Calculated properties

Nb2Br8Cl [P-1]
functional: hybrid DFT (HSE06)
theoretical band-gap energy: 0.7 eV

TlNdP₄O₁₂ [P2₁/c]
functional: hybrid DFT (HSE06)
remark: 4f levels left out
theoretical band-gap energy (incl. SOC): 6.27 eV
theoretical SOC-corrected minimum direct gap: 6.35 eV

Cs2Li2TiO4 [P-1], electrons
functional: HSE06 + spin-orbit coupling
Seebeck coefficient S at T = 300 K and doping concentration 1e+21 cm⁻³: -16 uV/K

SrZnSb₂ [Pnma], holes in the valence band
functional: r2SCAN + spin-orbit coupling
remark: The undoped crystal's own electrons and holes change the coefficient by 10 μV/K or more up to 10²⁰ per cm³ at 300 K, up to 10²⁰ at 600 K and up to 10²¹ at 900 K, and the second set's often at heavier doping and lower temperature too. Those values, of which some even have their sign reversed, hang on the overlap, and on giving electrons and holes the same relaxation time. r2SCAN can close a real gap
maximum S²σ/τ at 600 K for abs(S) ≥ 100 μV/K: 26 ×10¹⁰ W/(m K² s)

Sr5Sn2Sb [I4/mcm]
functional: DFT (r2SCAN)
ΔE_f: -0.9 eV atom⁻¹

Sr2TiO3F2 [P4/nmm], Nb on Ti's site, in the growth that favours it most
functional: r2SCAN with HSE06 band edges
remark: further charges may be stable
ΔE_f(q = +1) with the Fermi energy at the VBM: -2.92 eV

RbGdSe₂ [R3̄m]
functional: r2SCAN + spin-orbit coupling
m_orb(Gd) for M ∥ [0.16 0.31 1]: 0.020 Bohr magnetons
orbital moment μ_L of Gd for spins parallel to the a axis: 0.018 Bohr magnetons

VCrIr₆ [P6̄m2]
functional: r2SCAN + spin-orbit coupling
magnetocrystalline anisotropy coefficient: 4.11 MJ/m³
MAE: 2.8 meV per magnetic atom

Sc₂Fe₂Ga₂C [C2/m]
functional: r2SCAN + spin-orbit coupling
m_orb(Fe) for M ∥ [1 0 0.66]: 0.052 Bohr magnetons
μ_orb of Fe (spins ∥ b): 0.037 Bohr magnetons

AgCu₂Cl₆ [P1̄]
functional: r2SCAN+rVV10 shifted to the HSE06 gap
absorption coefficient at 589 nm from direct transitions: 46 per μm

Sc₅Ir₄Au [P4/mmm]
functional: DFT (r2SCAN)
V_zz(Au): 6.50 ×10²¹ V/m²
quadrupole asymmetry parameter for gold: 0.00
magnitude of the Au quadrupole coupling constant: 86.0 MHz
highest NQR transition frequency for Au: 43.0 MHz

Ca₂Rh₄IrB₄ [Fmmm], recoil-free γ-ray resonance absorption by iridium-193
functional: DFT (r2SCAN)
ΔE_Q(Ir): 4.03 mm/s
V_zz(Ir): 25.7 ×10²¹ V/m²
quadrupole asymmetry parameter for iridium: 0.33

MgV₄S₈ [R3̄m]
functional: DFT (r2SCAN)
D(E_F): 0.19 per eV per atom
bare Sommerfeld coefficient: 6.0 mJ/(mol K²)

Si [P2₁/m]
functional: DFT (r2SCAN)
polaron-renormalised hole mass: 0.57 m_0

In7Bi [Fm-3m]
functional: DFT (r2SCAN)
E_hull: 67 meV per atom

SrIrPdAl₂ [P4/nmm]
functional: DFT (r2SCAN)
magnitude of the Ir quadrupole coupling constant: 220 MHz
highest NQR transition frequency for Ir: 110 MHz

CsAuCl2 [R-3m]
functional: r2SCAN+rVV10
V_zz(Au): -41.2 ×10²¹ V/m²
quadrupole asymmetry parameter for gold: 0.00

GeNb2O6 [Cc]
functional: r2SCAN + spin-orbit coupling
undoped electrical conductivity over relaxation time at 900 K: 2.9e-05 ×10¹⁸ per Ω m s

Ni₄Pt₅Ag [P4/mmm]
functional: r2SCAN + spin-orbit coupling
magnetocrystalline anisotropy coefficient: -1.08 MJ/m³
MAE: -0.23 meV per magnetic atom

hexagonal Ge₂Sb₂Te₅, conduction electrons
functional: HSE06 + spin-orbit coupling
Seebeck coefficient S at T = 600 K and doping concentration 1e+18 cm⁻³: -90 uV/K
Seebeck coefficient S at T = 600 K and doping concentration 1e+20 cm⁻³: -156 uV/K
Seebeck coefficient S at T = 600 K and doping concentration 1e+21 cm⁻³: -108 uV/K

Rb₂CaPd₃F₁₂ [P1̄]
functional: DFT (r2SCAN)
hole effective mass at 19° from the normal to the ac plane: 3.0 m_0
valence-band hole effective mass at an angle of 6° to c: 12 m_0

FeGe₂ [C2/m]
functional: r2SCAN + spin-orbit coupling
magnetocrystalline anisotropy coefficient: 0.023 MJ/m³
MAE: 0.0064 meV per magnetic atom

alpha-Al₂O₃, pair made of a substitutional hafnium impurity at the aluminum site and a substitutional chlorine impurity at the oxygen site (HfAl–ClO)
functional: hybrid DFT (HSE06)
remark: Cl_O–Hf_Al(0) is lower with its parts further apart; another spin is within 0.1 eV
total magnetic moment in charge state 0: 2 Bohr magnetons

IrSbAs [P2₁/c]
functional: DFT (r2SCAN)
V_zz(Ir): 19.5 ×10²¹ V/m²
quadrupole asymmetry parameter for iridium: 0.42
magnitude of the Ir quadrupole coupling constant: 386 MHz
highest NQR transition frequency for Ir: 198 MHz

Na2Tl2MnO6 [C2/m]
functional: r2SCAN + spin-orbit coupling
m_orb(Mn) for M ∥ [0.02 0 1]: -0.018 Bohr magnetons
m_orb(Mn) for M ∥ [1 0 0.28]: -0.016 Bohr magnetons

BiF₅ [I4/m], substitutional tungsten impurity at the bismuth site (WBi), in equilibrium with the competing phases the host would decompose into
functional: r2SCAN+rVV10 with HSE06 band edges
remark: further charges may be stable
formation energy with the Fermi level at midgap: 0.67 eV

Sc₈CoAu₂ [C2/m], recoil-free γ-ray resonance absorption by gold-197
functional: DFT (r2SCAN)
ΔE_Q(Au): -2.25 mm/s
V_zz(Au): -20.3 ×10²¹ V/m²
quadrupole asymmetry parameter for gold: 0.50

Bi₂Te₂S/SnS₂ van der Waals heterostructure
functional: r2SCAN+rVV10 with HSE06 band edges
ΔE_c (top layer relative to the bottom layer): -0.170 eV

C₁₀H₁₀Br₂Cl₄N₂O₂U [C2/m]
functional: r2SCAN shifted to the HSE06 gap + spin-orbit coupling
E_onset (direct absorption, α = 10/μm): 4.47 eV

Ca₂Pd₄P₃ [I4̄m2]
functional: DFT (r2SCAN)
lowest plasmon excitation energy: 14.06 eV
spectral extent of optical hyperbolicity: 0.00 eV

Au₂VBr₆ [C2/c]
functional: r2SCAN+U+rVV10
V_zz(Au): -28.6 ×10²¹ V/m²
quadrupole asymmetry parameter for gold: 0.34
magnitude of the Au quadrupole coupling constant: 378 MHz
highest NQR transition frequency for Au: 193 MHz

RbLi₂Ga₂(BO₃)₃ [P2/c], for T = 600 K
functional: DFT (r2SCAN)
median relaxation time of heat-carrying phonons: 1.7 ps